Computed values

compound, space group, case, functional, V/N [Å³/atom]
TiRhAg2, "I4/mmm, no. 139", P = 4.5 GPa, LDA, 14.5